## GeP (germanium monophosphide) (Fm-3m), wavelength: 800, thickness: 10
DFT-PBEsol results
chroma C*: 4
share of sunlight that a flat surface absorbs: 20 %
transmittance of daylight through a film 10 nm thick: 11 %
width of the hyperbolic range of photon energy: 0.00 eV
contrast of the reflectance between polarisations at 800 nm: 0 points

## AcSbTe (P4/nmm), wavelength: 633, thickness: 10
r2SCAN+rVV10 results
chroma C*: 20
share of sunlight that a flat surface absorbs: 53 %
transmittance of daylight through a film 10 nm thick: 72 %
width of the hyperbolic range of photon energy: 1.47 eV
contrast of the reflectance between polarisations at 633 nm: 11 points